Computed values

Ca₂Rh₅GaSi₂ [P4/mbm] by r2SCAN → (ρλ)_max (worst transport axis) 42.4 ×10⁻¹⁶ Ω m²
CsCrUO6 [P21/c] by r2SCAN+U → average Bader volume per Cs atom 36.4 Å^3, average Bader volume per Cr atom 7.1 Å^3, average Bader volume per U atom 14.2 Å^3, average Bader volume per O atom 16.2 Å^3
Y₄GeSiS₂ [I4̄m2] by r2SCAN → Fermi-level density of states 0.15 per eV per atom
Sr₂Eu(PO₄)₂ [R3̄m] by r2SCAN → site-resolved magnetic moment (Eu) 6.82 μB
Ca3Cu2O4I2 [I4/mmm] by HSE06 → calculated minimum vertical gap between the valence and conduction bands 2.19 eV, calculated electronic band gap Eg with SOC included 2.18 eV
C₅H₁₃N₃O₄S [P1̄] by r2SCAN+rVV10 → electron occupation of the 2p subshell per nitrogen atom 3.8, band center ε_2p − E_VBM of occupied N states -5.35 eV, electron occupation of the 3p subshell per sulfur atom 3.8, band center ε_3p − E_VBM of occupied S states -3.04 eV
RuC₄O₄I₂ [C2/c] by r2SCAN+rVV10 shifted to the HSE06 gap → photon energy at which the direct absorption coefficient reaches 1 μm⁻¹ 3.38 eV, calculated onset–gap separation (E_onset − E_gap) 0.03 eV, photon energy at which the direct absorption coefficient reaches 10 μm⁻¹ 3.51 eV, direct optical absorption coefficient α at λ = 589 nm 0.00 per μm, ideal PCE at 0.5 μm absorber thickness (direct transitions only) 1.8 %
tetragonal YC2 [I4/mmm] by r2SCAN → elastic constant C11 189 GPa, elastic constant C12 82.7 GPa, elastic constant C13 25.6 GPa, elastic constant C33 481 GPa, elastic constant C44 11.6 GPa, elastic constant C66 84.4 GPa
MnFe₂ [I4/mmm] by r2SCAN → Mn 3d projected DOS at the Fermi level (states/eV per Mn atom) 0.30, Fe 3d projected DOS at the Fermi level (states/eV per Fe atom) 0.58
Cs₃Cd₂Br₃Cl₄ [Immm] by r2SCAN+rVV10 → splitting of the top two valence bands 0.00 eV
Na3SrEu2Sb2As [Amm2] by r2SCAN+rVV10 → saturation magnetization 0.62 T
C4H4N4O8 [P-1] by r2SCAN+rVV10 → average partial charge on carbon by Bader partitioning 0.24 e, average partial charge on hydrogen by Bader partitioning 0.16 e, average partial charge on oxygen by Bader partitioning -0.44 e, average partial charge on nitrogen by Bader partitioning 0.49 e
CrTa₃Se₈ [P6̄m2] by r2SCAN+rVV10 → saturation magnetization 0.035 T, spin polarization P at the Fermi energy -10 %
Pd₇SbP₂ [I4/mmm] by r2SCAN → unscreened Drude ħω_p 4.46 eV, lowest principal unscreened plasma frequency 2.17 eV, lowest plasmon excitation energy 16.56 eV, −Re(ε)/Im(ε) at a wavelength of 633 nm 0.22, fraction of incident sunlight absorbed by an opaque specimen 40 %, visible light transmittance of a 10 nm film 32 %
C8H8N2O2S4Zn [P-1] by r2SCAN+rVV10 → dNN(H–C) 1.08 Å, dNN(N–O) 1.33 Å, closest C–C contact distance 1.35 Å, dNN(N–C) 1.35 Å, dNN(C–S) 1.70 Å, dNN(Zn–O) 2.00 Å
Mg₂Zr₂Zn [I4/mmm] by r2SCAN → Zr quadrupolar coupling magnitude 9.63 MHz, highest nuclear quadrupole resonance frequency of zirconium 2.89 MHz, main component Vzz of the EFG tensor at Zn -3.14 ×10²¹ V/m², ηQ(Zn) 0.00, Zn quadrupolar coupling magnitude 9.27 MHz, highest nuclear quadrupole resonance frequency of zinc 2.78 MHz